Crystal & Symmetry & Case & Method & Theoretical minimum direct energy gap [eV] \\
\hline
NaNCO & R3m & (11-20) surface, 5.2 Å film & r2SCAN & 5.054 \\